Simulation summary

HISS gives an O vacancy with added F near the Si4O5N2/Si(001) interface (distance from interface 2 into the Si: 0.6 Å) (remark: one site in one model; a nearby site is lower; a lower state of another sort isn't counted; not checked against measurements) a binding energy E_b referenced to an isolated F atom, positive for a bound state, with the defect charge unchanged at 0 of 4.31 eV, a binding energy relative to an isolated F atom with the Fermi level at the Si valence band maximum (positive = bound) of 4.96 eV, an E_bind (isolated F atom reference, E_F = E_V + E_g/2 of Si, > 0 if bound) of 4.31 eV and a fluorine binding energy referenced to the free atom for a Fermi level at the silicon conduction band edge (positive when bound) of 4.47 eV.
HISS predicts that a normal Si-Si bond with an extra F atom near the interface of SiO2 on the (001) face of Si0.75Ge0.25 strained to Si (within Si0.75Ge0.25, 1.5 Å from interface no. 1) (remark: one site in one model; the passivant doesn't stay bonded at the defect; the defect moves or rebonds away from this site; not checked against measurements) has an E_b vs. free F atom (E_F = E_V of Si0.75Ge0.25, positive when bound) of 4.65 eV.
DFT (r2SCAN) predicts that an In dangling bond (backed by two P and one O) with added F near the interface of Al2O3 on In-terminated InP(001) (0.3 Å into the InP from interface 2, the lower cation-terminated (001) face of InP against Al2O3) (remark: one site in one model; the defect moves or rebonds away from this site; the site was built around H, so may be tight; a lower structure may be missing; the passivant also bonds to other atoms; not checked against measurements) has an E_b vs. free F atom (E_F = E_V of InP, positive when bound) of 4.41 eV, an E_b vs. free F atom (E_F = E_v + E_g/2 in InP, > 0 if bound) of 4.91 eV and an energy released on binding a free F atom with the Fermi level at the bottom of the InP conduction band of 5.41 eV.
HISS predicts that Ga-site Sn with added F close to the a-HfO2/a-InGaZnO4 interface (in the amorphous InGaZnO4, 1.1 Å away from interface 1) (remark: one site in one model; a lower state of another sort isn't counted; the passivant doesn't stay bonded at the defect; includes a wider rearrangement of the stack; not checked against measurements) has a binding energy of F relative to a free F atom (positive if bound), Fermi level at the VBM of amorphous InGaZnO4 of 4.93 eV and an E_bind of F (isolated-atom reference, positive = stable against loss of the atom), E_F at mid-gap of amorphous InGaZnO4 of 3.16 eV.
HISS predicts that O vacancy with added F near the amorphous ZrO2/amorphous Al2O3 interface (in the amorphous Al2O3, 0.9 Å away from interface 1) (remark: one site in one model; includes a wider rearrangement of the stack; a lower structure may be missing; not checked against measurements) has a binding energy of F relative to a free F atom (positive if bound), Fermi level at the VBM of amorphous ZrO2 of 2.03 eV and an E_bind of F (isolated-atom reference, positive = stable against loss of the atom), E_F at mid-gap of amorphous ZrO2 of 4.96 eV.
HISS gives an O vacancy with added F near the interface of SiO2 on the polar faces of 4H-SiC (model 3) (0.8 Å into the amorphous SiO2 from interface 1, the Si face, (0001), of 4H-SiC against SiO2) (remark: one site in one model; the passivant doesn't stay bonded at the defect; not checked against measurements) a binding energy E_b referenced to an isolated F atom, positive for a bound state, with the defect charge unchanged at 0 of 4.58 eV, an energy released on binding a free F atom with the Fermi level in the middle of the 4H-SiC band gap of 4.58 eV and a BE w.r.t. free F atom (positive = bound, E_F at 4H-SiC CB edge) of 5.46 eV.
HISS gives a near-interface V_O–F defect in the Al2O3/GaN(0001) stack (depth 2.7 Å in a-Al2O3 from interface 1 with the Ga face (0001) of GaN) (remark: one site in one model; a nearby site is lower; a lower state of another sort isn't counted; not checked against measurements) an energy released on binding a free F atom with the Fermi level at the bottom of the GaN conduction band of 6.11 eV.